{"compound": "a-InGaZnO4 (cooling rate 270 K/ps)", "system": "O atom (of a hydroxyl; neighbours Ga at 1.92 Å (which has 4 O), Ga at 2.12 Å (5 O), Zn at 2.28 Å (5 O); H at 1.014 Å; 1.01 Å from the defect) at interstitial H (charge -1; as a hydroxyl; nearest metals Ga at 2.5 Å, Ga at 2.6 Å, Zn at 2.6 Å, In at 2.7 Å and Ga at 2.8 Å)", "method": "r2SCAN ΔSCF", "remark": "a learned potential made the glass; it may ionize in a larger cell; metals trap two of the electrons, and in HSE06 such forms are almost never as stable as charge +1; includes a lasting rearrangement of the glass; without the cell's charged background, about 0.2 eV higher per unit of positive charge", "O 1s BE shift vs. mean O BE of the defect-free film [eV]": 2.07}
{"compound": "low quartz (SiO2)", "system": "F–H complex (F_O–H_i), charge +1, spin 1/2, about C1 symmetry, nucleus: O with 2 Si at 1.57 to 1.62 Å, 2.25 Å from the atom with the most spin", "method": "HSE06", "remark": "this charge is never the stable one", "¹⁷O HFC principal value A_ii (lowest in magnitude) [MHz]": -36.5, "¹⁷O principal hyperfine coupling constant (middle by magnitude) [MHz]": -36.8, "¹⁷O principal hyperfine coupling constant (largest in magnitude) [MHz]": -65.9, "core-polarization contribution to the ¹⁷O isotropic hyperfine coupling constant [MHz]": 7.02}